Calculated properties

Crystal; Space group; Case; Functional; Remark; Valence band maximum below the vacuum level [eV]; lab value
monoclinic HfO2; P2_1/c; (001) slab, thickness t = 5.2 Å; DFT (LDA); -; 7.29; -
ordered InP0.5Sb0.5; R3m; (11-20) slab, thickness t = 4.4 Å; PBEsol+D3(BJ); -; 5.01; -
alpha-SnO; P4/nmm; sheet, 4 layers; PBE+D3(BJ); -; 4.22; SnO (P4/nmm): ionisation energy = 4.65 eV (film, p-type, measured in air, photoelectron spectroscopy in air)
ScSbSe2Te; R3m; atomically thin sheet, 1-layer; vdW-DF-cx; doubtful; 5.21; -
BiSbSe2Te; R3m; atomically thin sheet, 2-layer; HSE06@PBE; -; 5.46; -
CoNbO4; C2/m; (100) slab, thickness t = 17.3 Å; hybrid DFT (HSE06); doubtful: the cells may differ in a second way, such as a distortion that only some of them made, so their differences needn't come from the stated change; 9.77; -
ordered PbSe0.5Te0.5; R-3m; (11-20) slab, thickness t = 8.8 Å; HSE03; -; 4.90; -
In3AlGa2Se4Te2; -; atomically thin sheet; PBE0@PBE; doubtful; 6.17; -
Ga3Te2Se; Cm; atomically thin sheet, 1-layer; HSE06@PBE; doubtful; 5.54; -
As2S3; -; atomically thin sheet; HSE06@PBE; -; 6.19; -
3R delafossite YCuO2; -; (11-20) slab, thickness t = 3.5 Å; DFT-PBEsol; -; 4.79; -
NaCl-type CaTe; -; (001) slab, thickness t = 12.6 Å; hybrid DFT (HSE06); -; 5.14; -
WO2; P6_3/mmc; atomically thin sheet, 2-layer; rev-vdW-DF2; -; 6.49; -
MgO; Fm-3m; (001) surface, 6.2 Å film; DFT (r2SCAN); -; 5.45; MgO (Fm-3m): ionisation energy = 6.7 eV (MIES)
HfTiO4; Pc; (010) surface, 10.5 Å film; LAK; -; 8.36; -
Sc2Ge2S5; P-3m1; sheet, 2 layers; vdW-DF-cx; -; 5.93; -
zinc-blende Si0.5Ge0.5; -; (110) slab, H-terminated 7.9 Å slab; DFT-PBE; -; 4.60; -
MoSTe; -; atomically thin sheet; hybrid DFT (HSE06); doubtful; 6.30; -
ordered MgSn0.5Si0.5N2; I-4; (100) slab, thickness t = 9.5 Å; DFT-PBE; -; 5.33; -
In3GaN3As; P3m1; (11-20) slab, thickness t = 5.4 Å; r²SCAN+rVV10; -; 4.94; -
ordered Ga0.6Al0.4Sb; Imm2; (100) slab, thickness t = 4.3 Å; DFT-PBEsol; -; 4.95; -
SnPtS4; P2/m; atomically thin sheet, 2-layer; DFT (LDA); -; 6.27; -
ordered BiSbSe0.5S0.5Te2; -; neutral vacancy on the Te sublattice (site 4 of 4) in a sheet, calculated in a cell of 20 atoms; AM05; doubtful; 5.34; -
β-Li2SO4; P21/c; (001) surface, 7.9 Å film; HSE06@PBE; -; 8.29; -
GeO2; -; (101) film, about 7 Å thick; DFT (LDA); -; 7.82; -
β-Zr2N2S; -; (11-20) slab, thickness t = 5.4 Å; DFT (LDA); -; 6.42; -
AlBN2; P3m1; (11-20) slab, thickness t = 7.1 Å; DFT (r2SCAN); -; 5.12; -
NaInS2; R-3m; (11-20) surface, 5.7 Å film; DFT-PBE; -; 4.88; -
In3PAs2; Imm2; (010) slab, thickness t = 6.3 Å; WC; -; 4.89; -
InAl2As3; P3m1; (11-20) slab, thickness t = 4.1 Å; DFT (r2SCAN); -; 5.76; -
AlTaO4; C2/c; (010) slab, thickness t = 10.0 Å; HSE06@PBE; -; 8.21; -
InGaAlN3; Cm; (010) slab, thickness t = 6.5 Å; DFT-PBEsol; -; 5.55; -